Calculated properties

Sb$_{2}$O$_{2}$ClBr, sheet, uniaxially strained in-plane by +4.8%, normal to a shortest lattice vector, remaining dimensions unchanged
functional: PBEsol
ionisation energy: 6.66 eV